Computed values

centrosymmetric orthorhombic (Pbcn) Hf0.5Zr0.5O2 with Ba dopants on 3.12% and W dopants on 3.12% of the metal sites, zero external stress, random alloy modelled by one Hf15Zr15BaWO64 SQS by r2SCAN meta-GGA (remark: not checked against measurements) → shortest axis of the pseudocubic unit cell 4.968 Å, pseudocubic lattice parameter bpc, with apc ≤ bpc ≤ cpc 5.234 Å, longest edge of the pseudocubic cell 5.730 Å
reaction (CH3)2NNH2* → N(CH3)2* + NH2* on Mo(110) precovered with 2.3 (EtCp) per nm², cell cross-section 1.75 nm^2 by r2SCAN+rVV10//rev-vdW-DF2 (remark: the same calculation in rev-vdW-DF2 missed its lab check on clean surfaces' barriers) → activation energy from the adsorbed reactant 0.47 eV
a CuInP2S6-type monolayer of CuBiP2S6, in a form that is antipolar, with alternate rows of cells reversed, on the polar form's lattice by DFT-LDA (remark: not checked against measurements) → ΔE relative to the polar state -35.5 meV per 10-atom cell
aqueous cleavage of the Si-O bond of Si(OH)2-O in the ring Si(OH)2O(SiH2O)3 (a cluster model of SiO2) by H2PO4⁻, 3 additional explicit water molecules, 1 M etchant, associative pathway, not the lowest path found by PBE0-D3(BJ)/SMD//B3LYP-D4 (remark: this method missed its lab check) → Gibbs free energy barrier at 25 °C (largest rise from the reactants or any preceding minimum) 68.4 kJ mol⁻¹
Ru24Ta36N40 (amorphous), generated by melt quenching by DFT (PBEsol) (remark: not fully relaxed; a learned potential made the glass) → closest Ru···Ru contact 2.42 Å, shortest d(Ru–Ta) 2.36 Å, shortest d(Ru–N) 1.95 Å, closest Ta···Ta contact 2.72 Å, shortest d(Ta–N) 1.88 Å, closest N···N contact 2.42 Å
dititanium nitride in P42/mnm, vacancy-mediated migration of Sb, at a Ti lattice site with a paired Ti vacancy, rich limits bounded by the pure elements or by spontaneously forming vacancies, no competing compounds included by optB86b-vdW on r2SCAN geometries (remark: the same calculation in r2SCAN missed its lab check; may not be converged with the cell's size; diffusion in real samples may be far faster) → Ea for diffusion, equilibrium cv, Ti-rich 4.18 eV, Ea for diffusion, equilibrium cv, N-rich 2.01 eV
ZrO2 with the monoclinic P21/c structure and dual cation substitution by Y (3.12%) and V (3.12%), zero external stress, random alloy modelled by one Zr30YVO64 SQS by HSE06 on r2SCAN+rVV10 geometries (remark: not checked against measurements) → shift of the highest occupied level from its position in the polar Pca2_1 phase, using anion alignment 0.03 eV, CBM relative to the polar Pca21 phase's CBM, anion-aligned -0.03 eV
amorphous In-Ga-Zn oxide (In:Ga:Zn = 1:1:2), In atom (bonded to 5 O and 1 H; to 6 O without the defect; 2.40 Å from the defect) at an O vacancy holding one H (charge +1; as H on metal; the missing O was bonded to 2 In and 2 Zn; nearest metals Zn at 1.7 Å, In at 2.2 Å, In at 2.5 Å, Zn at 2.7 Å and Ga at 3.2 Å) by HSE06 on r2SCAN geometries (remark: such values missed their lab check, which had only other elements; a learned potential made the glass) → C_Q(¹¹⁵In) 169 MHz
hafnium zirconate in Pc, Ta-on-Hf substitution complexed with an Al-on-Zr substitution (Ta_Hf–Al_Zr), polar orthorhombic phase, Hf and Zr in alternate (001) planes, charge +1, spin 1/2, about C1 symmetry, nucleus: Zr with 7 O at 2.04 to 2.30 Å, 3.67 Å from the atom with the most spin by r2SCAN on HSE06 geometries (remark: a lower, rearranged state exists) → spin density integrated over the atom's Voronoi cell -0.001 electrons
thermal ALD of TiN on N/Ti-terminated TiN(100) from Ti(N(CH3)2)2Cl2, then N2H4, doses: 10 Pa for 2 s then 100 Pa for 10 s, with 5 s purges by a mean-field microkinetic model on RPBE//rev-vdW-DF2 (worse than guessing on published processes) (remark: this model missed its lab check; the model lacks some of a nitride's states, so a lack of growth may be false; growth from the precursor alone may be false; the model has no sink for the precursor's carbon, so any that stays limits growth; no growth of TiN; that may be false, as this functional puts deposition too far uphill) → net GPC (N, 100 °C) 0.00 atoms/nm², net GPC (Ti, 100 °C) 0.00 atoms/nm², net GPC (N, 200 °C) 0.00 atoms/nm², net GPC (Ti, 200 °C) 0.00 atoms/nm², net GPC (N, 300 °C) 0.00 atoms/nm², net GPC (Ti, 300 °C) 0.00 atoms/nm²
otherwise hydrogen-terminated Si(110) surface, reaction SnCl3* + H* → SnCl2* + HCl(g) (elimination from an adsorbed fragment; the group's Cl leaves with the other site's H, and its Sn atom bonds to that site) at two bonded surface atoms (Ge-SnCl3 and Ge-H), slab area 1.25 nm² per cell by rev-vdW-DF2//r2SCAN+rVV10 (remark: not checked against measurements) → reaction energy to the separated products 1.92 eV, energy change to the adsorbed products, before desorption 1.68 eV, E_des of the gas-phase product 0.25 eV
SiMe4 adsorbed on GaN(0001), with NH2 on three in four of the top Ga atoms and NH3 on the rest, molecular adsorption, coverage 0.95 nm⁻² by HSE06-D3//r2SCAN+rVV10 (remark: not checked against measurements; the slab has an unscreened polarization field) → Ead (negative values indicate attraction to the surface) -0.40 eV
a single Ir adatom on Pt(111) by r2SCAN+rVV10 → nearest Pt neighbor distance in the transition-state geometry of the most favorable hop 2.43 Å, elevation above the unadsorbed surface's outermost atom at the activated state of the easiest hop 1.75 Å, Bader charge at the saddle point of the lowest-barrier hop 0.14 e, adatom local spin magnetic moment, magnitude, by Hirshfeld analysis at the saddle of the minimum-barrier hop 1.60 μB
Ba5Hf4O13 in I4/mmm by DD-PBE0 on r2SCAN+rVV10 geometries → computed band gap Eg 5.6 eV
attack by H2O2, with retention of its O–O bond, that ruptures the Sc–O bond of a Sc(OH)2(H2O)-OSc(OH)2(H2O) cluster representing Sc2O3 in aqueous medium, extra explicit waters: 3, etchant: 1 M, path: new group binds to the metal first by LC-ωPBE-D3(BJ)/SMD//B3LYP-D4 (remark: this method missed its lab check; the metal has fewer neighbors than in many solids, so may react far more easily than its film; the metal may hold too few waters; ωB97M-V's barriers on metals are below measured ones; forms with a further bridge, which can be much lower, were left out) → effective activation Gibbs energy at 25 °C (maximum rise above the lowest preceding minimum, reactants and off-path minima included) 47.4 kJ mol⁻¹, log10 of the pseudo-first-order Eyring rate constant per bond in s⁻¹ at 25 °C and 1 mol/L etchant 4.5
the reaction AlI3* → AlI2* + I* on Al/Sc-terminated Al3Sc(111) precovered with 2.5 Me-amd per nm², 2.03 nm² cell, Me-amd: N,N'-dimethylacetamidinate by harmonic transition-state theory on r2SCAN+rVV10//rev-vdW-DF2 (remark: the same calculation in rev-vdW-DF2 missed its lab check on clean surfaces' barriers; may be too fast, as any rise to the separated fragments isn't counted) → log10(sr) at 300 °C, with sr the reactive sticking coefficient without blocking by the layer 0.0